[r²SCAN+U] orthorhombic YMoO3 (yttrium molybdenum oxide) (Pnma): compression modulus = 186 GPa
[r2SCAN] WRh3 (P63/mmc): compression modulus = 313 GPa
[r2SCAN] monoclinic CaDy2Te4 (calcium dysprosium telluride) (P2/m): compression modulus = 35 GPa
[PBEsol] orthorhombic As1 Cu3 S4 (Pmn21): compression modulus = 86 GPa